tetragonal V4Ru3Co (P4/mmm) | r²SCAN | magnetization M 0.53 Bohr magnetons per atom
Heusler Co2MnGa (Fm-3m), -2.4% uniaxial strain along [110] | PBEsol | magnetization M 1.02 Bohr magnetons per atom [lab value: unstrained Co2MnGa (Fm-3m): saturation moment per atom = 1.02 μB]
Mn3Co4Ga (P4/mmm) | mBEEF | magnetization M 1.58 Bohr magnetons per atom
Sr5Mn5O13 (P4/m) | v2-sregTM (remark: not the ground state) | magnetization M 0.82 Bohr magnetons per atom